Calculated properties

crystal; system; theory; remark; result
the gas-phase ligand exchange Rh(acac)(cod) + Al(CH3)2Cl → Rh(cod)Cl + Al(acac)(CH3)2; acac: acetylacetonate, cod: 1,5-cyclooctadiene; ωB97M-V//ωB97X-D3(BJ); -; "Eckart tunneling correction factor for the highest transition state at 100 °C 1; Eckart tunneling correction factor for the highest transition state at 200 °C 1; Eckart tunneling correction factor for the highest transition state at 300 °C 1; Eckart tunneling correction factor for the highest transition state at 400 °C 1"
non-crystalline GeSe₂; one He atom, at one cell's bottleneck, centred 2.31 Å from the nearest atom of the undisturbed glass, closest contact He to Se 2.67 Å; PBE0-D3(BJ) on r2SCAN+rVV10 geometries; "not checked against measurements; a learned potential made the glass"; "overall permeation barrier along the optimal minimum-energy path (MEP) through the glass, referenced to the isolated gas species 0.36 eV; energy barrier for diffusion along the easiest path through the glass (highest point minus lowest-energy site) 0.39 eV"
amorphous Ga-Zn-O with Ga:Zn = 1:2; "Zn atom (bonded to 4 O; 3.14 Å from the defect) at interstitial H (charge -1; as a hydroxyl; nearest metals Zn at 2.4 Å, Zn at 2.6 Å, Zn at 2.6 Å, Zn at 2.6 Å and Zn at 2.7 Å)"; HSE06 on r2SCAN geometries; "such values missed their lab check; a learned potential made the glass; metals trap two of the electrons, and in HSE06 such forms are almost never as stable as charge +1; includes a lasting rearrangement of the glass"; ⁶⁷Zn quadrupole coupling constant (C_Q) 18.9 MHz
β-Si₃N₄(101̄0) (NH₂: 4.5 nm⁻², NH: 4.5 nm⁻²); etch step (*N)3Si(NH2) + HF(g) + H2O(g) → (*N)3SiF + H2O(g) + NH3(g) (HF replacing NH2, with H2O as the proton's relay), 1.32 nm² cell; HSE06-D3(BJ)//r2SCAN+rVV10 with a ωB97M-V cluster correction; "not checked against measurements; a better way to the gas may need less"; total desorption energy of the two gaseous products 1.04 eV
the reaction CH2CH(O)CCH* + O* → CHCCH(CH)O* + OH* on Ir(100); -; optB88-vdW//rev-vdW-DF2; not checked against measurements; ΔE of reaction with adsorbates at infinite separation -0.15 eV
the aqueous cleavage of the Si-N bond of Si(NH2)(OH)2-NHSiH3 (a cluster model of silicon nitride) by HF2⁻ with NH4⁺; 3 further explicit waters, etchant at 1 mol/L, its parts already together, associative path; ωB97M-V/SMD//B3LYP-D4; this method missed its lab check; "ΔE_elec of the reactant complex vs. separated reactants -73.6 kJ/mol; Eel(TS1, Si-F formation) − Eel(separated reactants) -46.7 kJ/mol; electronic energy of formation of the first intermediate (adduct) from the isolated reactants -114.1 kJ/mol; electronic energy of the hydrogen-transfer transition state (TS2) referenced to the infinitely separated reactants -54.6 kJ/mol; electronic energy of the adduct intermediate IM2 with respect to the separated reactants -85.0 kJ/mol; electronic energy of the hydrogen-transfer transition state (TS3) referenced to the infinitely separated reactants -62.6 kJ/mol"
amorphous In-Ga-Zn-O (In:Ga:Zn = 2:1:3); O atom (bonded to 1 In and 3 Zn at 1.90 to 2.11 Å), defect-free, quenched sample 6; r2SCAN with semicore states; "such values missed their lab check; a learned potential made the glass"; ¹⁷O C_Q -2.94 MHz
5-layer stack of H-MoTe2 in AbA BcB CaC AbA CaC stacking; sites lettered from the bottom, anions in capitals; r2SCAN+rVV10; not checked against measurements; "per-interface interlayer cohesive energy 21.65 meV/Å²; dipole potential step (upper vacuum relative to lower vacuum) -107.5 mV; 2D electric polarization along the upward surface normal -0.952 pC/m"